oxygen vacancy near the interface between nitrided SiO2 and the polar faces of 4H-SiC, d = 3.9 Å into a-SiO2 from interface #1, 4H-SiC(0001) (Si face)/SiO2 (nitrided), site CN = 2 (Si) | HSE06 hybrid DFT (remark: one site in one model; one charge is only metastable; this method missed its lab check) | trap energy E_T − E_V for the 0/-1 transition, with respect to the a-SiO2 valence band: 5.95 eV | (0/-1) charge transition level below the CBM of amorphous SiO2: 1.52 eV